First-principles data

DFT (LDA) predicts that Gd-doped wurtzite Al0.75Sc0.25N with Gd on 4.17% of cation sites (no applied stress, one SQS realization with cell contents Al34Sc12Gd2N48, uniformly poled (one domain)) (remark: not checked against measurements) has a piezoelectric constant e33 of 2.44 C/m², a piezoelectric constant e31 of -0.77 C/m², a piezoelectric constant e15 of -0.33 C/m² and a piezoelectric constant e31,f of a clamped film of -2.22 C/m². rev-vdW-DF2 predicts that atomic boron overlayer on the platinum (111) surface (slab area 1.29 × 10⁻¹⁴ cm² per cell) (remark: the surface itself rearranges; may be far too high, as forms that rebuild the surface were set aside) has a mean formation energy per adsorbate (7.0 per nm², against BH3(g) and H2(g)) of -1.75 eV, a mean formation energy per adsorbate (9.3 per nm², against BH3(g) and H2(g)) of -1.66 eV, a mean formation energy per adsorbate (14.8 per nm², against BH3(g) and H2(g)) of -1.33 eV, a mean formation energy per adsorbate (21.8 per nm², against BH3(g) and H2(g)) of -1.12 eV and a mean formation energy per adsorbate (23.3 per nm², against BH3(g) and H2(g)) of -1.03 eV. r²SCAN+rVV10 gives the etch step (*O)3Si(CH3) + H2O(g) → (*O)3Si(OH) + CH4(g) (H2O replacing CH3) on α-cristobalite SiO2(101) with 4.9 Si-CH3 per nm² (simulation box with 1.63 nm² in-plane area) a length of the new Si-O bond in the product of 1.63 Å. r²SCAN+rVV10 gives the ligand transfer F* + BCl3 → Cl* + BFCl2, which hands Cl to a top La atom (originally bonded to 9 F) on (0001) surface of LaF3 (periodic surface cell, 1.33 nm² in area) (remark: this method missed its lab check on barriers) an activation barrier (from the adsorbed state) of 0.39 eV, a transition-state energy (relative to the separated reactants) of -0.93 eV, a reverse barrier (from the adsorbed products) of 0.31 eV and an overall barrier (largest rise from any state to a later one, desorption included) of 0.56 eV. r²SCAN ΔSCF gives the nearest metal to an H on metal at an O vacancy holding one H (charge +1) in amorphous In-Ga-Zn oxide (In:Ga:Zn = 5:1:3) (remark: not checked against measurements; a learned potential made the glass; without the cell's charged background, about 0.2 eV higher per unit of positive charge) a core-level Ga 2p binding-energy shift (relative to its element's mean in the defect-free film, mean over 4 sites where that is Ga) of 0.43 eV, a core-level Ga 2p binding-energy shift (relative to its element's mean in the defect-free film, lowest of 4 sites where that is Ga) of 0.19 eV and a core-level Ga 2p binding-energy shift (relative to its element's mean in the defect-free film, highest of 4 sites where that is Ga) of 0.69 eV. r²SCAN+rVV10 predicts that the in-layer Se interstitial defect in free-standing ML 2H-WSe2 has a most stable charge with Fermi level in mid gap of 0.00 e. LAK on r²SCAN geometries gives an O atom (bonded to 1 In, 2 Ga and 1 Zn; 3.65 Å from the defect) at an O vacancy holding two H (charge +2; as one H on metal and a hydroxyl; the missing O was bonded to 1 Ga and 3 Zn; nearest metals Zn at 1.8 Å, Zn at 1.9 Å, Zn at 2.7 Å, Ga at 3.1 Å and In at 3.4 Å) in amorphous InGaZnO4 (remark: such values missed their lab check; a learned potential made the glass) a quadrupole coupling C_Q of ¹⁷O of 2.99 MHz. DFT-r2SCAN gives a Ge-for-Si substitution in TaSi2 (P6222) (remark: not checked against measurements) a solution energy (against bulk Ge and bulk Si) of 0.51 eV. RPBE + defect scattering theory gives off-center H on Pt's site in PtSi (Pnma) (remark: not checked against measurements; the crystal distorts easily, so it may depend on the cell; may depend on the cell's size) a residual resistivity in the dilute limit (averaged over directions) of 38.9 μΩ cm per at.%. HSE06-D3(BJ)//r²SCAN+rVV10 predicts that the reaction Al(OCH3)3* + 3 H* (on O) → Al vacancy holding 3 H + Al(OCH3)3(g) at a top Al atom (originally bonded to 3 O) on bare amorphous Al2O3 (1.11 nm² cell) (remark: not checked against measurements; one patch of a glass that a learned potential made) has a desorption energy of the etch product of 4.27 eV. rev-vdW-DF2 predicts that the reaction Cu(C2H5)* + H* → Cu* + C2H6* on Al-terminated θ-CuAl2(001) (remark: this method missed its lab check; a lower minimum lies just before the saddle) has an activation barrier from the separately adsorbed reactants of 0.64 eV. r²SCAN + T-matrix and Boltzmann transport predicts that an interstitial Li atom in zinc-blende Ge0.5Si0.5 (F-43m) (ordered approximant, net defect charge +1 e, 1×10²⁶ defects/m³, e-ph scattering omitted) (remark: this method missed its lab check on dopants that give free carriers; the real, disordered material conducts heat much less well) has a reduction of the lattice thermal conductivity at 300 K of 16 % and an added thermal resistivity at 300 K of 1.5 m K/kW. optB88-vdW//r²SCAN+rVV10 predicts that the reaction HfI4 → HfI3* + I* at a full inhibitor layer of acetylacetone (enol) (bound by Hacac → C5H7O2* + ½ H2; 2.5 per nm²) on bare Ru(0001) (1.57 nm² cell) (remark: not checked against measurements; other bonds change too; the inhibitors move aside, over an unknown barrier) has a reaction energy (from the separated reactants to the adsorbed products) of -2.18 eV. scalar-relativistic r²SCAN gives an isolated Cl⁰–Rb⁰ atom pair (lowest electronic state found, unrestricted calculation) a net number of unpaired spins (1.8 Å apart) of 0.00, a net number of unpaired spins (2 Å apart) of 0.00 and a net number of unpaired spins (2.2 Å apart) of 0.00. DFT-r2SCAN predicts that the vacancy–vacancy complex (V(Be)–V(O)) in wurtzite BeO (in the q = 0 charge state) (remark: such values missed their lab check) has an initial-state O 1s binding-energy shift from the perfect crystal (mean over 2 atoms 2.2 Å from the defect's centre, the lower in value of 2 sorts there) of -1.79 eV, an initial-state O 1s binding-energy shift from the perfect crystal (one atom 2.2 Å from the defect's centre, the higher in value of 2 sorts there) of -1.68 eV and an initial-state O 1s binding-energy shift from the perfect crystal (mean over 2 atoms 3.4 Å from the defect's centre) of 0.66 eV. a collision-limit estimate on ωB97M-V//PBE0-D3(BJ) gives the gas-phase reaction ZnCl(OtBu) → ZnCl + OtBu (remark: not checked against measurements; unsure, as CCSD(T) disagrees) a log10 of an upper bound on the high-pressure rate constant in s⁻¹ (200 °C) of -20.3, a log10 of an upper bound on the high-pressure rate constant in s⁻¹ (300 °C) of -13.5 and a log10 of an upper bound on the high-pressure rate constant in s⁻¹ (400 °C) of -8.7.